crystal & symmetry & method & result \\
\hline
Sn2Si3Ge3 & Cm & PET-OMat-S (machine-learned potential) & shear modulus (Hill average) 39.05 GPa; Young's modulus (Hill average) 95.77 GPa; highest zone-centre vibration of the computed cell 443.6 cm⁻¹; energy of mixing from SnSi3 and SnGe3 in the Cm structure 2.156 meV/atom; Poisson's ratio (Hill average) 0.226; Vickers hardness (empirical estimate) 5.896 GPa \\
MgZn2Cd3Se3Te3 & Cm & DFT (PBEsol) & shear modulus (Hill average) 16.71 GPa; Young's modulus (Hill average) 44.74 GPa; highest zone-centre vibration of the computed cell 238.2 cm⁻¹; energy of mixing from MgCdSeTe and ZnCdSeTe in the R3m structure -0.381 meV/atom; Poisson's ratio (Hill average) 0.339; longitudinal speed of sound in a polycrystal 3.575 km/s \\
RhZn$_2$Al$_6$ & P-62m, no. 189 & DFT (PBEsol) & shear modulus (Hill average) 37.77 GPa; Young's modulus (Hill average) 100.1 GPa; elastic constant C11 198.6 GPa; elastic constant C12 72.98 GPa; elastic constant C13 71.32 GPa; elastic constant C33 93.41 GPa \\
Na$_2$ScPS$_4$ & P2/m, no. 10 & MACE-MPA-0 (machine-learned potential) & shear modulus (Hill average) 31.83 GPa; Young's modulus (Hill average) 78.52 GPa; Poisson's ratio (Hill average) 0.233; longitudinal speed of sound in a polycrystal 5.920 km/s; transverse speed of sound in a polycrystal 3.491 km/s; elastic Debye temperature 425.1 K \\
TiIrRhCd & F-43m & PET-OMat-S (machine-learned potential) & shear modulus (Hill average) 62.89 GPa; Young's modulus (Hill average) 169.7 GPa; Poisson's ratio (Hill average) 0.349; longitudinal speed of sound in a polycrystal 4.757 km/s; transverse speed of sound in a polycrystal 2.292 km/s; elastic Debye temperature 305.7 K \\
RhMg & R-3m, no. 166 & PET-OMAD-S (machine-learned potential) & shear modulus (Hill average) 62.64 GPa; Young's modulus (Hill average) 160.4 GPa; elastic constant C11 180.0 GPa; elastic constant C12 92.38 GPa; elastic constant C44 79.58 GPa; highest zone-centre vibration of the computed cell 307.1 cm⁻¹ \\
CaCdF$_2$Cl$_2$ & P2/m, no. 10 & rVV10 & shear modulus (Hill average) 12.12 GPa; Young's modulus (Hill average) 31.83 GPa; highest zone-centre vibration of the computed cell 361.0 cm⁻¹; energy of mixing from CdFCl and CaFCl in the R-3m structure -6.263 meV/atom; Poisson's ratio (Hill average) 0.313 \\
SbInF$_6$ & R-3, no. 148 & DFT (PBEsol) & shear modulus (Hill average) 13.06 GPa; Young's modulus (Hill average) 25.96 GPa; elastic constant C11 24.04 GPa; elastic constant C12 -10.89 GPa; elastic constant C13 8.57 GPa \\